Simulation summary

perovskite ErCrO3 by r2SCAN+U -> largest altermagnetic splitting 0.12 eV, mean altermagnetic splitting 0.021 eV, lead of the best altermagnetic order over the best other 2.2 meV per magnetic atom
1T-HfS2 in #164 by r2SCAN+rVV10 -> density 6.00 g/cm³, cohesive energy 6.09 eV/atom [measured: density = 6 g/cm³ (hexagonal)]
NaCuC2 in #123 by r2SCANh -> net moment 0.00 μB per atom
pyrite-type SiN2 by GGA-PBE -> energy of formation -0.46 eV per atom